IrSe₂F (space group No. 156) by r2SCAN+rVV10 shifted to the HSE06 gap → calculated absorption onset relative to the band gap 0.52 eV, direct absorption edge (α = 10 μm⁻¹) 2.54 eV, direct optical absorption coefficient α at λ = 589 nm 0.00 per μm, photovoltaic efficiency limit of a 0.5 μm film from direct optical transitions 10.0 %